Simulation summary

- gas-phase ion-pair formation e⁻ + GeHEt2 → GeHEt⁻ + C2H5⁺ + e⁻: r2SCAN-D4//ωB97X-D3(BJ) (remark: not checked against measurements) reaction threshold energy from thermochemistry at 0 K 9.22 eV
- monolayer of MoS2, then modified (S replaced by O: 2.9 per nm²), recoil ejection of MoO from the surface, kick along the outward normal to the group MoO as a whole with ligands that it shared with its neighbours, which has 4 Mo-S, 1 Mo-O and 2 O-Mo bonds to the surface and whose Mo lies 1.66 Å below the highest atom, 1.40 nm² cell at 0 K: PBEsol on r2SCAN geometries (remark: not checked against measurements) ΔE for removal of neutral MoO to infinity (all atoms frozen) 16.63 eV
- amorphous Al2O3 with 7.2 OH per nm², reaction O-H* + Hf(NMe2)4 → O-Hf(NMe2)3* + HNMe2 (Hf(NMe2)4 = tetrakis(dimethylamido)hafnium) at a full inhibitor layer of acetylacetone (enol) (bound by Hacac + OH* → C5H7O2* + H2O; 3.6 per nm²), 1.11 nm² cell, gas at 10 Pa: transition-state theory on rev-vdW-DF2//r2SCAN+rVV10 (remark: not checked against measurements; from a constrained structure, not a true saddle; one patch of a glass that a learned potential made; the slab has a lower form; with estimated vibrations) common logarithm of the net per-site reaction rate in s⁻¹ at 150 °C, competition from other reactions ignored -22.7, common logarithm of the net per-site reaction rate in s⁻¹ at 250 °C, competition from other reactions ignored -19.4, common logarithm of the net per-site reaction rate in s⁻¹ at 350 °C, competition from other reactions ignored -17.1
- cadmoselite (CdSe), interstitial molybdenum, best-case growth conditions for incorporation, μ_Mo = 0 eV with the elemental standard state as zero: r2SCAN+rVV10 with HSE06 band edges (remark: a lower state may be missing; not checked against measurements) formation energy E_f of the defect with charge +2 for a Fermi level at the top of the valence band 1.14 eV, formation energy E_f of the defect with charge +1 for a Fermi level at the top of the valence band 2.53 eV
- ZrO₂ + 6.25 at.% Cd (cation basis), orthorhombic Pbca, antipolar, with 3.12% of O sites empty to balance the dopant charge, zero stress, one Zr₃₀Cd₂O₆₂ special quasirandom structure (SQS): r2SCAN+rVV10 (remark: not checked against measurements) energy difference from the polar Pca2_1 phase, E − E(Pca2_1) -15.9 meV per formula unit
- monoclinic indium gallium zinc oxide InGaZnO₄ in P2/m, monoclinic, nitrogen at the oxygen position adjacent to a zinc-on-gallium antisite, Ga and Zn ordered in rows, charge +1, spin 1/2, on the O site with 2 Ga and 2 Zn at a mean 1.99 Å, about Cs symmetry, nucleus: N with 1 O at 1.35 Å, 1 Ga at 1.88 Å and 2 Zn at 2.18 to 2.20 Å, part of the defect and with the most spin: DD-PBE0 on HSE06 geometries (remark: this charge is never the stable one) isotropic hyperfine parameter A_iso of ¹⁴N 20.7 MHz, ¹⁴N anisotropic hyperfine constant b (A∥ = a + 2b) 28.8 MHz, ¹⁴N quadrupole coupling constant e²qQ/h -5.04 MHz, net spin within the atom's Voronoi cell 0.538 electrons
- the reaction CH3NCH2* → CH3NCH* + H* on Al-terminated Al3Ti(110): rev-vdW-DF2 length of the breaking C-H bond in the transition state 1.57 Å, absolute value of the transition-state imaginary frequency, frozen slab 755 1/cm, q_Bader(ads) at the TS -1.89 e, ZPE correction to the forward barrier -0.16 eV
- [GeCl(OH)₄]- in aqueous media, TBP geometry, singlet: ωB97M-V/SMD//B3LYP-D4 with no outer waters intrinsic atomic orbital partial charge on germanium 1.66 e, IAO charge on the Cl ligand -0.68 e, average net charge per OH⁻ ligand from IAO population analysis -0.49 e, maximum hydrogen IAO charge 0.404 e
- dimerized Si(100)-(2×1), θ(H) = 1 ML, one H on every dimer atom, reaction Si-H* + Ir(acac)3 → Si-Ir(acac)2* + Hacac (ligand exchange on a hydrogen-ended surface), surface supercell of 1.18 nm²: rev-vdW-DF2//r2SCAN+rVV10 (remark: not checked against measurements; a structure isn't fully relaxed) reactant adsorption energy (negative if bound) -0.64 eV, overall reaction energy, from separated reactants to separated products 0.66 eV, energy change from the separated reactants to the separated products, at the energetically preferred site found -0.26 eV, reaction energy ΔE, separated reactants → adsorbed products (before desorption) -0.18 eV
- Ta2Si in I4/mcm: LAK (remark: not checked against measurements) specific Sharvin conductance, (001) plane 0.522 ×10¹⁵ S/m², specific Sharvin conductance, (100) plane 0.421 ×10¹⁵ S/m², specific Sharvin conductance, (110) plane 0.430 ×10¹⁵ S/m², specific Sharvin conductance, (101) plane 0.479 ×10¹⁵ S/m², specific Sharvin conductance, (111) plane 0.483 ×10¹⁵ S/m², ballistic conductance per area, mean over all planes 0.466 ×10¹⁵ S/m²
- gas-phase reaction Ga(tBu)3 + HF → Ga(tBu)2F + isobutane: CCSD(T)//PBE0-D3(BJ) (remark: not checked against measurements; the barrier from the reactants' complex may be much higher) enthalpy of activation at 298 K (one step, relative to separated reactants) 17.2 kJ/mol
- the reaction Ir(CH2CHCH2)(CO)3* → Ir(CH2CCH2)(CO)3* + H* on Ir(111): rev-vdW-DF2 (remark: the barrier may be far too high, as the path may not begin at the reactant's lowest pose; it probably has a faster way to split) length of the breaking C-H bond in the transition state 1.44 Å, absolute value of the transition-state imaginary frequency, frozen slab 508 1/cm, q_Bader(ads) at the TS -0.35 e, ZPE correction to the forward barrier -0.17 eV
- the gas-phase dissociation Co(CO)2(NO)⁻ → Co(CO)(NO)⁻ + CO: ωB97M-V//ωB97X-D3(BJ) (remark: not checked against measurements; unsure, as CCSD(T) disagrees; spin-contaminated) dissociation energy (T = 0 K) 1.26 eV
- asymmetric 48.2° grain boundary (5 -7 1)/(-1 -1 1) (Σ15) in bcc W: PBEsol+SOC + Landauer transport (remark: the same calculation in r2SCAN missed its lab check) area-specific resistance 1.66 fΩ m², average electron reflection coefficient, incident from the (5 7̄ 1) grain 55.7 %, average electron reflection coefficient, incident from the (1̄ 1̄ 1) grain 56.9 %, conductance per area from the Landauer formula 0.3395 ×10¹⁵ S/m²
- gas-phase dissociative ionization e⁻ + SnMe3(SMe) → SnMe3 + SMe⁺ + 2 e⁻: ωB97M-V//ωB97X-D3(BJ) (remark: not checked against measurements) reaction threshold energy from thermochemistry at 0 K 12.28 eV
- α-quartz SiO₂, fluorine at the oxygen position adjacent to interstitial hydrogen, charge -1, spin 1/2, about C1 symmetry, nucleus: O with 2 Si at 1.59 to 1.68 Å, 3.62 Å from the atom with the most spin: hybrid DFT (HSE06) (remark: this charge is never the stable one) atomic p spin population ρp (PAW sphere) 0.012 electrons